When monoclinic SiO2 (010) (Cc) (13.1 Å film) is calculated with LDA, the ionization energy is 6.79 eV. As measured, SiO2 (amorphous) has an ionisation energy of 9.4 eV.